Simulation summary

With SevenNet-0 (machine-learned potential), we obtain for orthorhombic ordered NiGe0.5Si0.5 [#26] a lowest optical phonon frequency at Γ (imaginary shown as negative) of 89.66 1/cm.
Calculations on a neutral As-on-Nb antisite in NbAsP [C2/m] (36-atom cell) with PBEsol yield an average nearest-neighbor outward relaxation at the defect site of 0.095 angstrom and a displacement d_max of the most displaced host atom of 0.240 angstrom.